{"formula": "Zr2Ni2AlSb", "sg": "I-42d", "xc": "r²SCAN", "elastic constant (C11) [GPa]": 258, "elastic constant (C12) [GPa]": 71.9, "elastic constant (C13) [GPa]": 70.5, "elastic constant (C33) [GPa]": 251, "elastic constant (C44) [GPa]": 74.5, "elastic constant (C66) [GPa]": 74.8}